At the GAM level, monoclinic Cu3Ag6Pd3Sn4 [#8] (remark: doubtful: it includes the strain energy of another functional's geometry) shows an energy of mixing from Cu3Ag3Sn2 and Ag3Pd3Sn2 in the Pmm2 structure of -13.17 meV/atom.